We ran rev-vdW-DF2 on NH2(ads) on hex. MoSi2(10-11) (Si-term.) and found that its Bader net charge Q_ads is -0.68 e, its adsorbate-induced work function change, one adsorbate per 1.07 nm² is -0.50 eV and its highest unscaled harmonic adsorbate frequency ω_max is 3429 cm^-1.

We ran ωB97M-V/SMD//B3LYP-D4 with no outer waters on [Ce(C2H6O7P2)(H2O)7]²⁺(aq) (tricapped trigonal prismatic, singlet, ligand bound by 2 phosphoryl O, protonated at alcohol O and phosphoryl O ×2; ligand, in any protonation state: 1-hydroxyethane-1,1-diphosphonate) and found that its lowest Wiberg bond order from Ce to the ligand's phosphoryl O is 0.79, its highest Wiberg bond order from Ce to the ligand's phosphoryl O is 0.84, its min. Ce–O(aqua) Wiberg bond order (WBO) is 0.34 and its WBI_max(Ce–OH₂) is 0.41.

We ran r²SCAN on an O atom (bonded to 3 In and 1 Zn; 3.77 Å from the defect) at interstitial H (charge -1; as a hydroxyl; nearest metals In at 2.6 Å, In at 2.6 Å, Zn at 2.7 Å, Zn at 2.8 Å and Zn at 3.0 Å) in a-InGaZnO (In:Ga:Zn = 2:1:2) (remark: such values missed their lab check; a learned potential made the glass; it may ionize in a larger cell; metals trap two of the electrons, and in HSE06 such forms are almost never as stable as charge +1; includes a lasting rearrangement of the glass) and found that its ¹⁷O quadrupolar coupling constant C_Q is -1.96 MHz and its quadrupolar asymmetry is 0.33.

We ran transition-state theory on HSE06-D3(BJ)//r2SCAN+rVV10 on the reaction O-[C3H9Si]* + Ru(EtCp)2 → O-Ru(EtCp)* + [C3H9Si]EtCp (Ru(EtCp)2 = bis(ethylcyclopentadienyl)ruthenium) at a full inhibitor layer of (diethylamino)trimethylsilane (bound by SiMe3(NEt2) + H* → SiC3H9* + C4H11N; 2.8 per nm²) on amorphous SiO2 with 4.1 OH per nm² (1.45 nm² cell, gas at 10 Pa) (remark: not checked against measurements; a structure isn't fully relaxed; from a constrained structure, not a true saddle; one patch of a glass that a learned potential made; the slab has a lower form; with estimated vibrations) and found that its Ea(from adsorbed state, 250 °C) in the Arrhenius rate law is 2.96 eV, its decadic logarithm of the rate coefficient in s⁻¹ for reaction out of the adsorbed state at 250 °C is -17.5 and its log10 of the reaction probability at 250 °C is -30.6.

We ran optB88-vdW//rev-vdW-DF2 on the acetylacetonate species MoO2(acac) adsorbed on the (111) face of molybdenum (acac: acetylacetonate) (remark: the same calculation in rev-vdW-DF2 missed its lab check) and found that its formation energy ΔEf with respect to solid molybdenum and gaseous CH4, H2O and H2 is -0.55 eV.

When SrHfO3 (perovskite, 8 f.u. cell, 6 Ca in place of Sr) (single SQS realization, relaxed to zero stress then held at constant strain, P21/m symmetry, a ≤ b ≤ c in the pseudocubic frame, monodomain state at 0 K) is calculated with r2SCAN+rVV10 with PBEsol's Born charges and ε∞ (remark: not checked against measurements), the large-signal permittivity along a over ±1 MV/cm is 32.6, the dielectric polarisation induced along a by a 1 MV cm⁻¹ field is 2.80 μC/cm² and the Wst (1 MV/cm, E ∥ a) is 1.39 J/cm³.

We ran scalar-relativistic r2SCAN on a single gas-phase pair of neutral Cs and Bi atoms (lowest electronic state found, classical scattering, repulsive part of the potential, vs. center-of-mass energy) (remark: not checked against measurements) and found that its momentum-transfer cross section at 100 eV is 6.71 Å², its momentum-transfer cross section at 300 eV is 4.24 Å², its momentum-transfer cross section at 1000 eV is 2.42 Å² and its momentum-transfer cross section at 3000 eV is 1.34 Å².

We ran rev-vdW-DF2//r2SCAN+rVV10 on the reaction O-H* + AlMe2(OiPr) → O-AlMe2* + iPrOH (AlMe2(OiPr) = isopropoxodimethylaluminium) on Cu2O(100) model of the Cu native oxide, with 5.6 bridging OH sites per nm² (lateral cell area: 1.43 nm²) (remark: r2SCAN+rVV10 missed its lab check on barriers) and found that its energy of the transition state with respect to the separated reactants is -1.00 eV.